Simulation summary

Al3ZnSr2 [#8] / PBEsol / average DOS within approximately ±0.2 eV of the Fermi level 0.430 states/eV per atom / Voigt–Reuss–Hill shear modulus 33.40 GPa / VRH Young's modulus 80.79 GPa / ν_VRH 0.209 / longitudinal sound speed in the polycrystalline material 4.935 km s⁻¹ / polycrystalline transverse sound velocity 2.992 km s⁻¹
(100)-oriented ZnCu5Au4 surface [#12], 13.4 Å thick layer / HSE06 / work function 4.61 eV
(110)-oriented ferroelectric orthorhombic HfO2 surface, 10.9 Å thick layer / HISS / EA 1.31 eV; vs measured: HfO2 (phase not stated): electron affinity 2.5 eV
In3Ga5N8 [Pm], neutral N vacancy (site 6 of 8), 32-atom cell, from the pure elements / HSE06 (remark: doubtful: it includes the strain energy of another functional's geometry) / E_form 2.71 eV
Al3NiRhRu [#99] / r2SCAN / average DOS within approximately ±0.4 eV of the Fermi level 0.289 states/eV per atom
PdNiCu2 [R-3m], (11-20) surface, 6.5 Å film / HSE06 (remark: doubtful: it includes the strain energy of another functional's geometry) / γ_surf 1.43 J m-2
BaSr2Zn4 [Immm], (100) surface, 8.8 Å film / r2SCAN+SOC / work function 2.76 eV
SbTeBr [#156], two-dimensional (2D) nanosheet, 2L / LDA / theoretical E_g^dir 0.877 eV
WRhPt14 [P4/mmm] / r2SCAN / a-axis lattice constant 5.578 Å / lattice parameter c 7.810 Å
(100)-oriented Al2InNP2 surface [#119], 9.4 Å thick layer / HISS / valence band maximum below the vacuum level 5.44 eV
Cd2Fe7MnTa2 [#6] / HSE06 (remark: doubtful: it includes the strain energy of another functional's geometry) / excess enthalpy over a mechanical mixture of F-43m TaFe4Cd and F-43m TaMn4Cd -4.674 meV/atom
TaPtS2Se2 [P3m1], neutral Ta vacancy, 24-atom cell, from the pure elements / rVV10 / E_form 2.78 eV
Al2GaBAs4 [#160], neutral arsenic antisite on the aluminum site (As(Al)) (site 2 of 2), 32-atom supercell, referenced to the pure elements / SOGGA (remark: doubtful) / E_form 1.98 eV
Ni4PtFeMn4, thin film exposing the (110) face, ca. 9 Å thick, in the ordered crystal's own setting, outermost Mn sites occupied by Pd / HISS / net spin moment 2.00 μ_B/atom
Pt4Ni3Al2 [C2/m], neutral Al-on-Ni antisite (next to 3 Al, 3 Ni and 6 Pt), 36-atom cell / r2SCAN / average outward relaxation of the first-neighbor shell around the defect 0.019 Å / displacement d_max of the most displaced host atom 0.135 Å
PdPS [#60], two-dimensional (2D) nanosheet, 1 ML / SCAN+rVV10 / theoretical band gap 1.60 eV; vs measured: bulk PdPS (Pbcn): optical gap 1.38 eV (single crystal, 298 K, optical transmission)
CaC6 [R-3m], (10-10) surface, 5.0 Å film / r2SCAN+D3(BJ) (remark: doubtful) / average DOS within approximately ±0.2 eV of the Fermi level 0.257 states/eV per atom
Y3Au2Ag3 [P-62m], (10-10) surface, 12.8 Å film / HSE06 / average DOS within approximately ±0.2 eV of the Fermi level 0.628 states/eV per atom
MgZnO2 [Cmmm], neutral Zn vacancy (site 2 of 2), 24-atom cell, from the pure elements / r2SCAN+D3(BJ)-ATM / E_form 4.78 eV
Ga3AlP3As [Pm], Hg substituting for Al, 1 in 4 / PBEsol / theoretical largest E_g near the Fermi energy 1.051 eV / theoretical ε(lowest unoccupied) − ε(highest occupied) 0.000 eV
Cu2BiO3 [P21/c] / BEEF-vdW / average DOS within approximately ±0.4 eV of the Fermi level 0.428 states/eV per atom
(001)-oriented CuNaF3 surface [#62], 10.7 Å thick layer / r2SCAN / EA 5.48 eV
Al3MgSrSi [#156] / PBEsol (remark: doubtful) / excess enthalpy over a mechanical mixture of P6/mmm SrMgSi4 and P6/mmm SrMgAl4 -42.54 meV/atom
SnTiScN [#186], neutral vacant titanium site (Va(Ti)), 32-atom supercell, referenced to the pure elements / OFR2 (remark: doubtful: it includes the strain energy of another functional's geometry) / E_form 2.34 eV
Al2InAs2Sb [#6], indium-site titanium (Ti(In)) (next to 3 As and 1 Sb), substitution level 1/4 / LDA (remark: doubtful) / theoretical largest E_g near the Fermi energy 0.401 eV
(001)-oriented Mo5W6Nb surface [#71], 6.7 Å thick layer / LDA / work function 4.76 eV
Zn2HgCdTe4 [#8] / PBEsol / lowest zone-centre optic mode frequency (negative when imaginary) 21.99 cm⁻¹
Li2MgBr4 [Cmmm], I substituting for Br (5-fold site), 12.5% I / r2SCAN / theoretical largest E_g near the Fermi energy 4.829 eV / theoretical ε(lowest unoccupied) − ε(highest occupied) 4.829 eV
Sn2Se3 [#164] / rVV10 / average DOS within approximately ±0.2 eV of the Fermi level 0.458 states/eV per atom / Voigt–Reuss–Hill shear modulus 13.63 GPa / VRH Young's modulus 36.82 GPa / elastic tensor component C11 69.38 GPa / elastic tensor component C12 29.12 GPa / elastic tensor component C13 29.28 GPa
(100)-oriented InLa4Te3 surface [#139], 6.4 Å thick layer / BLYP / work function 2.64 eV
Al4GaInP6 [#156], neutral vacant aluminum site (Va(Al)) (site 2 of 4), 36-atom simulation cell / HSE06 / theoretical largest E_g near the Fermi energy 0.982 eV / theoretical ε(lowest unoccupied) − ε(highest occupied) 0.093 eV / net spin magnetization integrated over the cell 3 Bohr magnetons / largest local spin magnetic moment μ_spin 0.408 Bohr magnetons
Cu3Pt2Co3 [#47], neutral vacant platinum site (Va(Pt)) (next to 4 Co and 8 Cu), 32-atom simulation cell / PBEsol / average outward relaxation of the first-neighbor shell around the defect -0.036 Å / displacement d_max of the most displaced host atom 0.066 Å